DFT results

formula, symmetry, functional, bulk elastic modulus [GPa]
La2AgAu3Al4, P-4m2, r²SCAN, 100
SrLa5Sn3, P6_3/mcm, r²SCAN, 45